Compound	System	Functional	Remark	Mean energy of the second-lowest Zr d level in the conduction band (above the valence band edge) [eV]	Bottom of the second-lowest Zr d level in the conduction band (above the valence band edge) [eV]	Top of the second-lowest Zr d level in the conduction band (above the valence band edge) [eV]	Filling of the second-lowest Zr d level in the conduction band [%]	Share on Zr of the second-lowest Zr d level in the conduction band [%]
GaN (space group P63mc) with 1.39% Zr occupancy of the Ga sites (6.1×10²⁰ Zr atoms per cm³)	without spin-orbit coupling, periodic arrangement of neutral dopant atoms, undoped bulk r2SCAN cell dimensions	LAK on r²SCAN geometries	not checked against measurements	4.86	4.64	5.09	0.0	35